Ag2 Cu2 La1 Mg1 [No. 164] by HSE06 -> formation energy per atom -0.16 eV atom⁻¹